Calculated properties

Within r2SCAN meta-GGA, substitutional Si on the Co site at the CSL interface of B20-type CoSi(001) against O-terminated α-quartz SiO2(0001) (substituting for Co 1.7 Å from the interface plane, one antisite atom per 1.54 nm², matched at 8:7 surface cells, rotated by 0°, SiO2 strained by 2.9% and 1.8%) (remark: not checked against measurements; an idealized interface, with no sites tried inside the SiO2; the partner has distorted; the host has moments that may be an artifact; the interface was relaxed in a higher electronic state) is found to have an energy of the segregated solute minus that of the solute on a substitutional site in bulk CoSi of -3.49 eV.

Cl in place of Co at the CoSi(001) (B20) / TiN(111) (N-terminated) coincidence interface (one solute atom per 1.15 nm², matched at 6:15 surface cells, rotated by 0°, TiN strained by 1.5% and -2.4%) was studied in DFT (PBEsol) (remark: not checked against measurements; an idealized interface, with no sites tried inside the TiN; the interface was relaxed in a higher electronic state; the solute relaxes over 1 Å off that site), where its segregation energy at the most stable site, relative to a substitutional site in bulk CoSi (negative = favorable segregation) equals -4.03 eV.